Calculated properties

[rev-vdW-DF2//r²SCAN+rVV10] amorphous SiO₂ surface with 1.4 free OH/nm², etch step (*O)3SiF + HF(g) + NH3(g) → (*O)2SiF2 + *OH + NH3(g) (HF breaking the Si-O back bond, with NH3 as the proton's relay), at the Si that starts bonded to F at 1.58, O at 1.62, O at 1.64 and O at 1.66 Å, whose 1.66 Å bond breaks, 1.45 nm² cell (remark: r2SCAN+rVV10 missed its lab check on barriers; a barrierless path may exist; a higher saddle may lie on the way; one patch of a glass that a learned potential made; one site of one small amorphous model; the saddle covers only a later part of the step; the surface is metastable, as it has a lower form): activation barrier (from the start of the path) = 0.04 eV, transition-state energy (relative to the separated reactants) = -1.51 eV